Simulation summary

When orthorhombic Y$_{2}$ReC$_{2}$ (Pnma) is calculated with r²SCAN, the density is 7.75 g/cm³, the energy above competing phases is -52 meV/atom, the cohesive energy is 6.75 eV/atom and the states at Fermi level is 0.38 per eV per atom.

We ran r2SCAN+rVV10 on triclinic Pb$_{3}$YbSn$_{2}$S$_{8}$ (P1) and found that its density is 5.91 g/cm³, its energy above competing phases is 101 meV/atom and its cohesive energy is 3.87 eV/atom.

When Ta4B3 (Pmmm) is calculated with r²SCAN, the density is 14.72 g/cm³, the energy above competing phases is 29 meV/atom, the cohesive energy is 7.95 eV/atom and the states at Fermi level is 0.20 per eV per atom.

We ran r²SCAN on orthorhombic NbNiC (Pmma) and found that its density is 7.99 g/cm³, its energy above competing phases is 73 meV/atom, its cohesive energy is 6.61 eV/atom and its states at Fermi level is 0.53 per eV per atom.

When monoclinic Ti$_{2}$RuO$_{5}$ (P2$_{1}$/c) is calculated with r2SCAN+U, the density is 5.44 g/cm³, the energy above competing phases is 93 meV/atom and the states at Fermi level is 0.15 per eV per atom.

We ran r²SCAN on orthorhombic NbCoOs (Imma) and found that its density is 13.12 g/cm³, its cohesive energy is 6.55 eV/atom and its states at Fermi level is 0.786 per eV per atom.

When MnOF (Pmmn) is calculated with r2SCAN+rVV10, the density is 4.60 g/cm³, the energy above competing phases is 106 meV/atom and the cohesive energy is 4.79 eV/atom.

We ran r2SCAN+U on Ti2NbO5 (P4/mmm) and found that its density is 4.30 g/cm³, its energy above competing phases is 176 meV/atom and its states at Fermi level is 0.26 per eV per atom.

When monoclinic LiBa$_{2}$LaBe$_{2}$(CO$_{3}$)$_{6}$ (C2) is calculated with r²SCAN, the density is 3.66 g/cm³, the energy above competing phases is 49 meV/atom and the cohesive energy is 6.04 eV/atom.

We ran r2SCAN+U+rVV10 on triclinic Mn$_{2}$FeWO$_{6}$ (P1) and found that its density is 6.61 g/cm³ and its energy above competing phases is 30 meV/atom.

We ran r2SCAN+rVV10 on monoclinic Y$_{3}$AlSb$_{4}$ (P2/m) and found that its density is 5.55 g/cm³, its energy above competing phases is 95 meV/atom, its cohesive energy is 4.51 eV/atom and its states at Fermi level is 0.11 per eV per atom.

When CoAl2Si (C2/m) is calculated with r²SCAN, the density is 4.39 g/cm³, the energy above competing phases is 116 meV/atom, the cohesive energy is 4.38 eV/atom and the states at Fermi level is 0.35 per eV per atom.

We ran r²SCAN on cubic RhZn (Pm$\bar{3}$m) (without spin polarization) and found that its density is 10.50 g/cm³, its cohesive energy is 3.89 eV/atom and its states at Fermi level is 0.467 per eV per atom.

When orthorhombic Sn$_{2}$TaO$_{6}$ (Pnna) is calculated with r2SCAN+rVV10, the density is 7.64 g/cm³, the energy above competing phases is 11 meV/atom and the cohesive energy is 5.96 eV/atom.

When monoclinic Cs$_{4}$MnFe$_{3}$O$_{8}$ (P2$_{1}$/m) is calculated with HSE06, the density is 4.86 g/cm³ and the energy above competing phases is 47 meV/atom.

We ran r2SCAN+rVV10 on Cu3AlAs2 (P-4m2) and found that its density is 6.90 g/cm³, its energy above competing phases is 207 meV/atom, its cohesive energy is 3.71 eV/atom and its states at Fermi level is 0.27 per eV per atom.

We ran r²SCAN on orthorhombic VCu$_{2}$Au (Pbcm) and found that its density is 11.45 g/cm³, its energy above competing phases is 26 meV/atom, its cohesive energy is 4.02 eV/atom and its states at Fermi level is 0.41 per eV per atom.

When triclinic Ga$_{2}$RuO$_{7}$ (P$\bar{1}$) is calculated with r2SCAN+rVV10, the density is 4.74 g/cm³, the energy above competing phases is 75 meV/atom and the cohesive energy is 4.66 eV/atom.

We ran r²SCAN on orthorhombic Y$_{4}$B (Cmcm) and found that its density is 4.44 g/cm³, its energy above competing phases is 22 meV/atom, its cohesive energy is 4.70 eV/atom and its states at Fermi level is 0.69 per eV per atom.

When orthorhombic Sr$_{2}$Fe$_{2}$Rh$_{3}$B$_{4}$ (Fmmm) is calculated with r²SCAN, the density is 7.07 g/cm³, the energy above competing phases is 171 meV/atom, the cohesive energy is 5.25 eV/atom and the states at Fermi level is 0.34 per eV per atom.

We ran r2SCAN+rVV10 on monoclinic WAsO$_{4}$ (C2/m) and found that its density is 6.48 g/cm³, its energy above competing phases is 181 meV/atom and its cohesive energy is 5.54 eV/atom.

We ran r2SCAN+rVV10 on triclinic Sc$_{2}$WTe$_{5}$ (P1) and found that its density is 6.63 g/cm³, its energy above competing phases is 62 meV/atom, its cohesive energy is 4.55 eV/atom and its states at Fermi level is 0.23 per eV per atom.

When tetragonal MgHf$_{3}$Mo (P4/nmm) is calculated with r²SCAN, the density is 10.50 g/cm³, the energy above competing phases is 64 meV/atom, the cohesive energy is 5.27 eV/atom and the states at Fermi level is 0.82 per eV per atom.

We ran r²SCAN on orthorhombic BaSn$_{2}$O$_{5}$ (Cmmm) and found that its density is 6.90 g/cm³, its energy above competing phases is 117 meV/atom and its cohesive energy is 4.97 eV/atom.

We ran r²SCAN on Pd6Sn2Ge (P-6) and found that its density is 10.66 g/cm³, its energy above competing phases is 46 meV/atom, its cohesive energy is 4.39 eV/atom and its states at Fermi level is 0.24 per eV per atom.

When La2SiN2S2 (P-1) is calculated with r2SCAN+rVV10, the density is 4.52 g/cm³ and the cohesive energy is 6.08 eV/atom.

We ran r²SCAN on monoclinic CeSm$_{2}$Ru$_{2}$ (C2/c) and found that its density is 9.13 g/cm³, its energy above competing phases is -6 meV/atom and its states at Fermi level is 0.78 per eV per atom.

We ran r²SCAN on tetragonal Ta$_{2}$MnCo$_{5}$B$_{2}$ (P4/mbm) and found that its density is 11.16 g/cm³, its energy above competing phases is 21 meV/atom, its cohesive energy is 5.91 eV/atom and its states at Fermi level is 0.35 per eV per atom.

We ran r²SCAN on NaAgSiF6 (Pna21) and found that its density is 3.96 g/cm³, its energy above competing phases is 5 meV/atom and its cohesive energy is 4.44 eV/atom.

When Zn2In2NbN5 (P21) is calculated with r²SCAN, the density is 6.34 g/cm³, the energy above competing phases is 15 meV/atom and the cohesive energy is 4.21 eV/atom.

We ran r2SCAN+U on rhombohedral Mo$_{8}$O$_{21}$ (R$\bar{3}$m) and found that its density is 3.67 g/cm³ and its energy above competing phases is 46 meV/atom.

When monoclinic ScZr$_{3}$N$_{5}$ (Cm) is calculated with r²SCAN, the density is 5.46 g/cm³, the energy above competing phases is 18 meV/atom and the cohesive energy is 6.88 eV/atom.